Calculated properties

r²SCAN run on NbPt2/AlGaN2 (000-1) Schottky contact finished: interfacial energy γ = 2.13 J/m²
r²SCAN run on VRh3/AlGaN2 (10-10) Schottky contact finished: interfacial energy γ = 2.04 J/m²